Computed values

compound	symmetry	system	method	remark	result
near-surface N out-diffusion in Ru(10-10)	-	1.4 N atoms/nm², from the lowest-energy site at a depth of 2.15–4.3 Å to the lowest-energy site within 2.15 Å below the surface	r2SCAN+rVV10 on rescaled rev-vdW-DF2 geometries	-	overall activation barrier Ea (not ZPE-corrected) 1.30 eV
amorphous oxide with a metal composition of In:Ga:Zn = 1:3:2	-	O atom (bonded to 1 Ga and 2 Zn at 1.84 to 1.95 Å), melt-quench model no. 5, without defects	HSE06 on r2SCAN geometries	such values missed their lab check; a learned potential made the glass	¹⁷O quadrupolar coupling constant C_Q 3.94 MHz
O at a Σ = 13 (510)[001] symmetric tilt GB in body-centred cubic Mo	-	area per solute atom of 0.76 nm²	r2SCAN meta-GGA	not checked against measurements	free-surface segregation energy, ΔE_seg^FS, relative to interstitial solute in bulk Mo, for the lowest-energy site on either fracture surface (negative = segregation favored) -4.23 eV
amorphous InGaZnO4 cooled from the melt at 270 K/ps	-	Ga atom (bonded to 4 O; 3.40 Å from the defect) at an O vacancy holding one H (charge +1; as H on metal; the missing O was bonded to 1 In and 3 Zn; nearest metals Zn at 1.9 Å, Zn at 2.3 Å, In at 2.6 Å, Zn at 2.9 Å and Ga at 3.2 Å)	HSE06 on r2SCAN geometries	such values missed their lab check; a learned potential made the glass; includes a lasting rearrangement of the glass	⁷¹Ga quadrupolar coupling constant C_Q 33.2 MHz
Si(100)-(2×1), with one H on each dimer atom	-	etch step H2O2(g) → H2O (near the surface, with no covalent bond to it) + O (on its neighbour Si and the site's own Si), with the surface's Si-Si (the named bond) parted (the first reaction of H2O2 near the Si-Si back bond of (*Si)2(*SiH)SiF), 1.18 nm² cell	r2SCAN+rVV10	-	ΔZPE of activation from the adsorbed state -0.05 eV; ZPE correction to ETS (referenced to separated reactants) 0.00 eV; zero-point energy correction to the pre-reaction adsorption energy 0.05 eV; ZPE correction to the reaction energy (separated reactants → product) 0.03 eV
free-standing (001) slab of polar orthorhombic (Pca21) HfO2 with 6 cation layers	-	polar axis along c, 1×2 cell, OH⁻ added to the positive face and H⁺ to the negative face, 3 of each per 52 Å² cell	r2SCAN+rVV10	not checked against measurements	percentage change from bulk in the separation of cation layers 1 and 2 (labelled from the positively polarised face) 0.2 %; percentage change from bulk in the separation of cation layers 2 and 3 (labelled from the positively polarised face) 0.5 %; percentage change from bulk in the separation of cation layers 3 and 4 (labelled from the positively polarised face) 0.3 %; percentage change from bulk in the separation of cation layers 4 and 5 (labelled from the positively polarised face) 0.7 %; percentage change from bulk in the separation of cation layers 5 and 6 (labelled from the positively polarised face) 0.1 %
Si–O bond scission in Si(OSiH3)(CH3)2–OSiH3 (low-k SiCOH cluster model) by HF together with H3O⁺ in water	-	direct reaction with 1 M pre-associated etchant without forming an adduct, 3 extra explicit solvent waters	LC-ωPBE-D3(BJ)/SMD//B3LYP-D4	this method missed its lab check	free energy of activation ΔG_act (25 °C, max. rise from reactants or any prior minimum) 82.1 kJ mol⁻¹; per-bond log10 TST rate (rate in s⁻¹) for 1 M preassociated etchant at T = 25 °C -1.6
clean TiN(100)	-	reaction [CHO2]* + Ru(tmm)(CO)3 → [CHO2]Ru(tmm)(CO)2* + CO (Ru(tmm)(CO)3 = tricarbonyl(trimethylenemethane)ruthenium) at a full inhibitor layer of HCOOH (bound by HCOOH → CHO2* + ½ H2; 5.6 per nm²), in-plane cell area 1.78 nm²	r2SCAN+rVV10	not checked against measurements	adsorbed-product state energy with respect to the isolated reactants 1.40 eV; reaction energy including product desorption, relative to the separated reactants 1.41 eV
Mo(110)/wz-GaN(0001)/Mo(110) heterostructure under short-circuit conditions	-	8 cation monolayers, single-domain state, abrupt contacts to body-centred cubic Mo strained onto the film	RPBE on r2SCAN+rVV10 geometries	the same calculation in r2SCAN+rVV10 missed its lab check; a band edge is near the Fermi level in r2SCAN+rVV10, so carriers may spill into the film; includes any change in the interface's bonding	n-type Schottky barrier for P away from the electrode relative to P toward it -1.08 eV
Hf(OiPr)4 adsorbed on β-Si3N4(0001) with 6.0 NH2 and 6.0 NH per nm²	-	non-dissociative adsorption, θ = 0.67 nm⁻²	ωB97M-V//r2SCAN+rVV10	not checked against measurements; counts from the monomer, though the vapour can be largely dimers	adsorption energy, negative when adsorption is favourable -1.56 eV
isolated neutral Ti–Cu diatomic system	-	pair energy minus the sum of the isolated-atom energies, lowest state found	scalar-relativistic LDA	not checked against measurements	interatomic potential energy U(r) at r = 0.2 Å 11630.0 eV; interatomic potential energy U(r) at r = 0.25 Å 7061.8 eV; interatomic potential energy U(r) at r = 0.3 Å 4536.8 eV; interatomic potential energy U(r) at r = 0.35 Å 3077.1 eV; interatomic potential energy U(r) at r = 0.4 Å 2185.7 eV; interatomic potential energy U(r) at r = 0.45 Å 1576.9 eV
isolated neutral Nb–Xe diatomic system	-	pair energy minus the sum of the isolated-atom energies, lowest state found	scalar-relativistic CCSD(T)	not checked against measurements	interatomic potential energy U(r) at r = 2.4 Å 0.994 eV; interatomic potential energy U(r) at r = 2.6 Å 0.261 eV; interatomic potential energy U(r) at r = 2.8 Å -0.020 eV; interatomic potential energy U(r) at r = 3 Å -0.105 eV
one Mo atom on free-standing pristine monolayer 1H-WSe2, at 2% biaxial tension	-	-	rev-vdW-DF2 on r2SCAN+rVV10 geometries	the same calculation in r2SCAN+rVV10 missed its lab check	binding energy at the most stable site, relative to the free atom (positive = bound) 2.80 eV
Ir_6 cluster on 1L-MoTe2	-	-	r2SCAN+rVV10	this method missed its lab check; reactions weren't searched for, so a lower one may exist	energy of the surface-bond-breaking configuration relative to the lowest-energy intact configuration -1.95 eV
atomic F adsorbed on Pt(111), with a quarter layer of O in fcc hollows (2×2)	-	adsorbate loading of 0.94 per nm²	rev-vdW-DF2	not checked against measurements	adsorption energy, negative when adsorption is favourable -3.15 eV; binding energy relative to ½ F2 (negative = more stable than ½ F2) -1.97 eV
gas-phase reaction PtI2 → PtI + I	-	-	CCSD(T)//PBE0-D3(BJ)	not checked against measurements; a large T1 diagnostic; the program warned about an electronic state; spin-orbit coupling is treated only roughly	298 K enthalpy of reaction 221.3 kJ mol⁻¹
Zr substituted at the W position in non-crystalline W2N	-	site-averaged	r2SCAN meta-GGA	not checked against measurements; a learned potential made the glass	E_sub (vs. bulk Zr and bulk W) -0.63 eV
gaseous Mo(C2H4)(CO)⁺	-	sextet, cation of: carbonyl(ethylene)molybdenum	ωB97X-D3(BJ)	a ground state's spin is unsure	Hirshfeld charge of the molybdenum atom 0.57 e; total Hirshfeld charge of the C2H4 fragment 0.26 e; net Hirshfeld charge on coordinated CO 0.17 e; Hirshfeld spin on Mo 4.55; Hirshfeld spin population on the ethylene ligand 0.21; Hirshfeld spin density on the CO ligand 0.24
monoclinic (P21/c) ZrO2 with Si on 6.25% of the cation sites and Ce on 6.25% of the cation sites	-	stress-free, one quasi-random Zr28Si2Ce2O64 cell	r2SCAN meta-GGA	not checked against measurements; the monoclinic phase is strongly distorted	average high-frequency dielectric constant ε∞ 4.84
splitting of surface-bound SiH4 into surface-bound SiH3 and one hydrogen adatom on the Si termination of C54-TiSi2(111) precovered with N(CH3)2 at an areal density of 3.7 nm⁻²	-	slab cell with a surface area of 1.36 nm²	RPBE//rev-vdW-DF2	the barrier may be far too high, as the top wasn't joined to the reactant; no saddle, as the path falls straight to the products	height of the proposed path's energy maximum above the individually adsorbed products 0.88 eV; maximum energy along the proposed reaction path, relative to the gas-phase reactant 1.28 eV
the gas-phase dissociative ionization e⁻ + AsH2Me → AsHMe⁺ + H + 2 e⁻	-	-	ωB97M-V//ωB97X-D3(BJ)	not checked against measurements	thermodynamic energy threshold E_thr at 0 K 11.49 eV
tungsten disilicide (WSi2)	I4/mmm	substitutional tantalum on the silicon site, rich conditions defined by equilibrium with the elemental solids or by vacancy formation energies falling to zero, other intermetallic or compound phases disregarded	r2SCAN meta-GGA	not checked against measurements; may not be converged with the cell's size	solution energy of Ta under W-rich conditions, relative to bulk Ta 2.11 eV; solution energy of Ta under Si-rich conditions, relative to bulk Ta 2.58 eV
amorphous oxide with a metal composition of In:Ga:Zn = 2:1:1	-	O atom (neighbours Zn at 1.99 Å (which has 4 O), In at 2.08 Å (5 O), In at 2.08 Å (5 O); 2.75 Å from the defect) at an O vacancy (charge 0; the missing O was bonded to 1 In and 2 Ga; nearest metals Ga at 1.6 Å, Ga at 1.6 Å, In at 2.1 Å, Zn at 3.2 Å and In at 3.2 Å), convolved with a 1 eV broadening function, energies calibrated on the observed peak of ZnO	r2SCAN with a full core hole	such values missed their lab check; a learned potential made the glass	photon energy at which the O K-edge absorption cross section first reaches 0.25 Mb 531.00 eV; O K-edge XAS centroid (528–548 eV) 537.87 eV; O K-edge XAS peak position (1st of 3 peaks) 532.0 eV; absorption peak position E_peak at the O K edge (peak 2 of 3) 535.2 eV; energy position of peak 3 of 3 in the O K-edge absorption spectrum 537.5 eV
H3PO4-promoted aqueous-phase hydrolysis of the Si-O linkage in the SiF3-OSi(OH)3 cluster representing SiO2	-	with 3 extra explicit water molecules and 1 M etchant, via an associative route	ωB97M-V/C-PCM//B3LYP-D4	this method missed its lab check; in ωB97M-V/SMD it lies below a neighboring minimum, so is no barrier from that side	G(TS3, 2 H transfers) − ΣG(isolated reactants) at 25 °C 24.3 kJ mol⁻¹
InGaZnO4 (R3m) with Y on 25% of the In sites (3.1×10²¹ cm⁻³)	-	crystal with Ga and Zn in separate layers, periodic array of neutral dopants, at the undoped r2SCAN lattice, no spin-orbit coupling	HSE06 on r2SCAN geometries	not checked against measurements	ΔEV on doping (host-core aligned) -0.025 eV; remaining spectral weight at the top of the valence band 98 %; VBM weight on Y 0.3 %; energy shift of the bottom of the conduction band on doping, with the cores of the host atoms lined up 0.295 eV; fraction of spectral weight preserved at the conduction band edge 91 %; atom-projected weight of Y at the conduction band edge EC 1.8 %
alpha-quartz silica	P3221	substitutional nitrogen on the oxygen site neighboring substitutional nitrogen on the oxygen site, charge +1, spin 1/2, about C1 symmetry, nucleus: O with 2 Si at 1.59 to 1.64 Å, 3.59 Å from the atom with the most spin	HSE06 hybrid DFT	-	isotropic hyperfine parameter a for ¹⁷O -13.6 MHz; ¹⁷O dipolar hyperfine coupling T (A∥ = a_iso + 2T) -2.03 MHz; ¹⁷O quadrupole coupling constant -5.59 MHz; ηQ 0.23; ∫(ρ↑ − ρ↓) dV over the atom's Voronoi cell 0.012 electrons; atomic s spin population ρs (PAW sphere) 0.002 electrons
CH3Cl on Al-terminated γ-TiAl(110)	-	-	rev-vdW-DF2	this method missed its lab check	surface binding energy of the adsorbate, Eb (negative if bound) -0.33 eV; ΔE_form with CH4, HCl and H2 gases as the energy reference 0.51 eV
gold (Au)	Fm-3m	isolated 0.48 nm thick (111) slab, 2-atomic-layer-thick film	r2SCAN meta-GGA	-	relaxed interlayer distance between layers 1 and 2 from the top 2.451 angstrom
Al(Me-amd)(C2H5) on the Al/Ir-terminated IrAl(110) surface	-	Me-amd: N,N'-dimethylacetamidinate	rev-vdW-DF2	-	net adsorbate charge (Bader partitioning of the electron density) 0.57 e; change in work function due to adsorption of one adsorbate per 1.02 nm² -1.42 eV; highest harmonic vibrational frequency of the adsorbate 3073 1/cm
additional molybdenum atom in the amorphous AlN matrix	-	defect charge +4, energetically preferred site of each cell, arithmetic mean over cells	r2SCAN meta-GGA	a learned potential made the glass	Bader charge on the Mo atom 1.68 e; total magnetic moment 0.7 μB
α-alumina	R-3c	fluorine interstitial, q = -1	r2SCAN meta-GGA	-	on-site force constant of F along the softest direction 14.8 eV/Å²; intermediate principal value of the onsite force-constant tensor Φii of the fluorine atom 14.8 eV/Å²; on-site IFC of F (stiffest axis) 29.4 eV/Å²
breakdown of CCHCHCCHC already adsorbed on cobalt (0001) into CCHCHC* and CHC*	-	-	harmonic transition-state theory on optB88-vdW//rev-vdW-DF2	the same calculation in rev-vdW-DF2 missed its lab check on barriers; the saddle has no imaginary mode on a rigid slab; the barrier may be too low, as DFT didn't follow the whole path	200 °C forward rate constant, log10(k/s⁻¹) 3.2; 300 °C forward rate constant, log10(k/s⁻¹) 5.0; 400 °C forward rate constant, log10(k/s⁻¹) 6.3; log10 of the reverse reaction rate per site in s⁻¹ at unit coverages and 300 °C 4.4